Within DFT (LDA), Ge₃Si [P2₁/m] ((001) in-plane biaxial strain of +2%) (remark: without LO-TO splitting) is found to have a highest zone-center phonon of 457 cm-1.
Within DFT-PBEsol, TaNi4 [R-3m] (remark: without LO-TO splitting) is found to have a highest zone-center phonon of 282 cm-1.
Within HSE06+D3(BJ), C₁₄H₈S₆ [P2₁/c] (under 1 GPa pressure) (remark: doubtful: the cell isn't fully relaxed; without LO-TO splitting) is found to have a highest zone-center phonon of 3301 cm-1.
FeGa₂Al₆ [P6̄2m] was studied in PET-OMat-S (machine-learned potential) (remark: without LO-TO splitting), where its highest zone-center phonon equals 312 cm-1.